First-principles data

r²SCAN on r²SCAN+rVV10 geometries predicts that a surface Cu atom (bonded to H and 9 Cu, and to Al of the adsorbate; 0.1 Å above the adsorbate-free surface's top heavy atom) beside intact adsorbed AlHMe2 on adsorbate-free Cu (111) facet (1.14 nm⁻² coverage) has an initial-state Bader charge of Cu (no core hole) of -0.09 e and a Bader atomic charge q(Cu) in the core-hole final state, hole charge counted of 0.45 e.